Task: estimate the r²SCAN result for CuInHfSe<sub>2</sub>S in Cmcm.
Answer: number of electrons in occupied 3d states per Cu atom 9.7, normalized first moment of the occupied Cu 3d projected density of states about the VBM -2.59 eV, number of electrons in occupied 5s states per In atom 1.8, normalized first moment of the occupied In 5s projected density of states about the VBM -3.40 eV, number of electrons in occupied 5p states per In atom 0.9 and number of electrons in occupied 5d states per Hf atom 2.8

Q: What does r²SCAN+U shifted to the HSE06 gap give for Fe<sub>5</sub>Ge<sub>3</sub>O<sub>12</sub> in Fdd2?
A: The n<sub>a</sub>(589 nm) is 2.01, the refractive index along the b axis at 589 nm is 2.00 and the c-axis refractive index at 589 nm is 1.98.

Q: What does r²SCAN give for YScNi<sub>2</sub>Ga<sub>2</sub> in P-3m1?
A: The avg. Im ε<sub>inter</sub> for λ from 800 to 2500 nm is 29.

Q: What does r²SCAN give for Pd<sub>2</sub>Zn<sub>2</sub>In in P4/mbm?
A: The number of electrons in occupied 4d states per Pd atom is 9.5, the Pd 4d-band center vs. E<sub>F</sub> (occupied states) is -3.20 eV, the number of electrons in occupied 3d states per Zn atom is 10, the Zn 3d-band center vs. E<sub>F</sub> (occupied states) is -7.31 eV, the number of electrons in occupied 5s states per In atom is 1.3 and the In 5s-band center vs. E<sub>F</sub> (occupied states) is -5.61 eV.

Q: What does r²SCAN+rVV10 give for La<sub>4</sub>SbAs<sub>2</sub>P in P2/m?
A: The C<sub>11</sub> is 121 GPa, the C<sub>12</sub> is 36.2 GPa, the C<sub>13</sub> is 48.7 GPa, the C<sub>22</sub> is 121 GPa, the C<sub>23</sub> is 48.8 GPa and the C<sub>33</sub> is 109 GPa.

Q: What does r²SCAN+rVV10 give for CsLiNbCl6 in P-31c?
A: The computed smallest direct gap is 0.51 eV.

Q: What does r²SCAN give for FeNiRuAl in F-43m?
A: The number of electrons in occupied 3p states per Al atom is 2.5 and the Al 3p-band center vs. E<sub>F</sub> (occupied states) is -4.18 eV.

Q: What does r²SCAN give for La<sub>3</sub>Zr<sub>2</sub>TaN<sub>6</sub> in C2/m?
A: The C<sub>44</sub> is 135 GPa, the C<sub>55</sub> is 135 GPa, the C<sub>66</sub> is 131 GPa, the C<sub>15</sub> is -12.2 GPa, the C<sub>25</sub> is 12.3 GPa and the C<sub>35</sub> is 0.5 GPa.

Task: estimate the r²SCAN result for ScCuAl in P-62m.
Answer: electric field gradient V<sub>zz</sub> at Sc -1.36 ×10²¹ V/m², η<sub>Q</sub>(Sc) 0.84, magnitude of C<sub>Q</sub>(Sc) 7.21 MHz, highest-frequency Sc NQR line 1.43 MHz, electric field gradient V<sub>zz</sub> at Al 0.99 ×10²¹ V/m² and η<sub>Q</sub>(Al) 0.92

Q: What does r²SCAN give for AgMgP<sub>2</sub>O<sub>7</sub> in C2?
A: The electric field gradient V<sub>zz</sub> at P is 5.73 ×10²¹ V/m² and the η<sub>Q</sub>(P) is 0.39.

Task: estimate the r²SCAN result for Rb<sub>2</sub>MgZn<sub>3</sub>F<sub>12</sub> in R-3m.
Answer: formation energy per atom -2.64 eV per atom

Task: estimate the r²SCAN result for Hf<sub>3</sub>CP<sub>2</sub> in P-3m1.
Answer: imaginary dielectric function ε<sub>2</sub> (interband only) at 0.5 eV 64, imaginary dielectric function ε<sub>2</sub> (interband only) at 0.75 eV 36, imaginary dielectric function ε<sub>2</sub> (interband only) at 1 eV 23, imaginary dielectric function ε<sub>2</sub> (interband only) at 1.25 eV 14, imaginary dielectric function ε<sub>2</sub> (interband only) at 1.5 eV 9.1 and imaginary dielectric function ε<sub>2</sub> (interband only) at 2 eV 7.8